Calculated properties

Boltzmann equation in the hybrid HSE06 run on monoclinic CuNa₄O₃ [Cc] (remark: without scattering by spins) finished: ratio of maximum to minimum directional lattice thermal conductivity at room temperature from the Boltzmann transport equation with HSE06 = 1.17, smallest eigenvalue of κ_lat (HSE06, phonon BTE, T = 300 K) = 1.14 W/(m·K), Tr(κph)/3 at room temperature at the HSE06 level = 1.23 W/(m·K)
r2SCAN meta-GGA run on NiZn4 [P213] finished: magnetic moment per atom = 0.00 μB/atom
r²SCAN+U run on monoclinic Ti₂Ga₂O₇ [C2/m] finished: average volume per atom = 12.0 Å^3/atom
r²SCAN+U run on Li11Mn13O32 [C2/m] finished: average volume per atom = 9.6 Å^3/atom